[r2SCAN+U+rVV10] triclinic LiMoCl6 [P1]: Mo–Cl nearest-neighbor distance = 2.25 angstrom, Li–Cl nearest-neighbor distance = 2.46 angstrom
[r2SCAN+rVV10] trigonal ThBrCl [P3m1]: Th–Cl nearest-neighbor distance = 2.91 angstrom, Th–Br nearest-neighbor distance = 3.02 angstrom
[DFT (r2SCAN)] Rb5UO6 [C2/m]: U–O nearest-neighbor distance = 2.06 angstrom, Rb–O nearest-neighbor distance = 2.78 angstrom
[DFT (r2SCAN)] tetragonal Ba5Ge2Bi [I4/mcm]: shortest Ge–Ge distance = 2.74 angstrom, Ba–Ge nearest-neighbor distance = 3.42 angstrom, Ba–Bi nearest-neighbor distance = 3.75 angstrom
[DFT (r2SCAN)] rhombohedral Ba7Al10 [R-3m]: shortest Al–Al distance = 2.72 angstrom, Ba–Al nearest-neighbor distance = 3.50 angstrom
[r2SCAN+rVV10] monoclinic (C4N4S4Cl2)(PF6) [C2/c]: C–N nearest-neighbor distance = 1.30 angstrom, shortest N–N distance = 1.32 angstrom, N–S nearest-neighbor distance = 1.61 angstrom, P–F nearest-neighbor distance = 1.61 angstrom, C–Cl nearest-neighbor distance = 1.70 angstrom, C–S nearest-neighbor distance = 1.73 angstrom
[r2SCAN+U] YVO3 [P21/c]: V–O nearest-neighbor distance = 1.98 angstrom, Y–O nearest-neighbor distance = 2.25 angstrom
[r2SCAN+rVV10] Rb6I5 [C2/m]: Rb–I nearest-neighbor distance = 3.64 angstrom
[r2SCAN+rVV10] monoclinic K8Br4Cl3 [C2/m]: K–Cl nearest-neighbor distance = 3.16 angstrom, K–Br nearest-neighbor distance = 3.21 angstrom
[r2SCAN+rVV10] rhombohedral MnZr6Br12 [R-3]: Mn–Zr nearest-neighbor distance = 2.40 angstrom, Zr–Br nearest-neighbor distance = 2.70 angstrom
[DFT (r2SCAN)] monoclinic La3AgC [C2/m]: La–C nearest-neighbor distance = 2.59 angstrom, shortest Ag–Ag distance = 2.89 angstrom
[r2SCAN+rVV10] monoclinic Ba2Ni2Zn [C2/m]: Ni–Zn nearest-neighbor distance = 2.46 angstrom, Ba–Ni nearest-neighbor distance = 2.85 angstrom
[DFT (r2SCAN)] monoclinic Ti2Ni2IrPtGa2 [Pm]: Ni–Ga nearest-neighbor distance = 2.53 angstrom, Ti–Ni nearest-neighbor distance = 2.56 angstrom, Ti–Ir nearest-neighbor distance = 2.58 angstrom, Pt–Ga nearest-neighbor distance = 2.61 angstrom
[DFT (r2SCAN)] rhombohedral Sc6AtO12 [R-3]: Sc–O nearest-neighbor distance = 2.06 angstrom, At–O nearest-neighbor distance = 2.07 angstrom
[r2SCAN+rVV10] rhombohedral RbUS2 [R-3m]: U–S nearest-neighbor distance = 2.83 angstrom, Rb–S nearest-neighbor distance = 3.32 angstrom
[DFT (r2SCAN)] monoclinic Sc5Nb2C5 [C2/m]: Nb–C nearest-neighbor distance = 2.14 angstrom, Sc–C nearest-neighbor distance = 2.25 angstrom